First-principles data

* MgSiF₆ (#163): DFT-HSE06 computed bandgap 10.48 eV
* TeF6 (Pnma): DFT-HSE06 computed bandgap 7.16 eV
* Ni2Pt3 (P4132): DFT-r2SCAN computed bandgap 0.00 eV
* RhOCl (#186): DFT-HSE06 computed bandgap 2.15 eV
* La2V2Ge3 (C2/m): DFT-r2SCAN computed bandgap 0.00 eV
* Mn₂SiO₄ (#70): DFT-HSE06 computed bandgap 3.64 eV
* ZnGa₂S₄ (#2): DFT-HSE06 computed bandgap 2.98 eV
* BiRuO4 (Pna21): DFT-HSE06 computed bandgap 1.39 eV